Simulation summary

* In2GaP2As (Cm, No. 8): GGA-PBEsol (remark: without LO-TO splitting) maximum zone-center phonon frequency (no LO-TO splitting) 349 cm⁻¹